Simulation summary

amorphous SiO2 slab bearing 4.1 OH per square nanometer of surface, band of the Si-O stretch of OH bonded to Si (mixed with the motion of the slab's own bonds; the lower in wavenumber of 2 such; one mode per cell) at the reacting site before the step O-H* + SiH2I2 → O-SiH2I* + HI, 1.5 nm² per periodic cell | r2SCAN+rVV10 (remark: one small patch, and a learned potential made the glass; less sure, as it couples to atoms that were held) | share of the named motion in the band: 76 %